Calculated properties

formula & case & method & remark & result \\
\hline
a Ga dangling bond (backed by three N) with added O near the interface of SiO2 on the polar faces of Al0.25Ga0.75N & 0.6 Å into the Al0.25Ga0.75N from interface 1, the metal face, (0001), of Al0.25Ga0.75N against SiO2 & TASK & one site in one model; a metastable level in HSE06; a lower structure may be missing; the passivant also bonds to other atoms; the same calculation in HSE06 missed its lab check & ε(0/-1) − E$_{VBM}$, Al$_{0.25}$Ga$_{0.75}$N 0.47 eV \\
V_N–O pair near the Si$_3$N$_4$/Al$_{0.25}$Ga$_{0.75}$N heterointerface on the polar faces & site in Al$_{0.25}$Ga$_{0.75}$N, distance to interface 1 = 1.4 Å, Al$_{0.25}$Ga$_{0.75}$N(0001) metal face next to Si$_3$N$_4$ & HSE06 & one site in one model; one charge is only metastable; this method missed its lab check & ε(+1/-1) − E$_{VBM}$, Al$_{0.25}$Ga$_{0.75}$N 4.03 eV \\
an N dangling bond (backed by three Al) with added F near the interface of Al2O3 on Al0.25Ga0.75N(0001) & 1.3 Å into the Al0.25Ga0.75N from interface 2, the N face, (000-1), of Al0.25Ga0.75N against Al2O3 & HSE06 & one site in one model; a lower structure may be missing; the passivant doesn't stay bonded at the defect; the defect moves or rebonds away from this site; this method missed its lab check & ε(0/-1) − E$_{VBM}$, Al$_{0.25}$Ga$_{0.75}$N 1.45 eV; ε(-1/-2) − E$_{VBM}$, Al$_{0.25}$Ga$_{0.75}$N 1.97 eV \\